First-principles data

We ran HSE06@PBE on monoclinic MgCdSn2O4 [Pm, monoclinic] (at 8 GPa) and found that its theoretical minimum direct energy gap is 1.715 eV.

When WMoSe2Te2 [P-6m2] (+2% uniaxial strain along [11-20]) is calculated with LDA, the mean atomic volume is 22 Å³ per atom.

When orthorhombic Ti2NbWCo8 [Pmm2, orthorhombic] (-1% biaxial strain in the (010) plane) is calculated with SevenNet-l3i5 (machine-learned potential), the energy relative to the unstrained structure is 2.669 meV per atom and the average in-plane normal stress (+ tensile, − compressive) is -3.574 GPa.

When Ni3Hg2Ga [P4/mmm] (on the lattice of Ni3Zn2Ga) is calculated with GGA-PBE, the density of states within about 0.2 eV of the Fermi energy is 0.451 states/eV per atom.